Simulation summary

Compound, Case, Functional, Remark, Segregation energy from a substitutional site in bulk MoSi2 (negative if bound) (most stable site) [eV]
molybdenum substituting for silicon at the (211) twin boundary in C11b MoSi2, antisite coverage of 1 atom per 0.85 nm², PBEsol, not checked against measurements, -3.13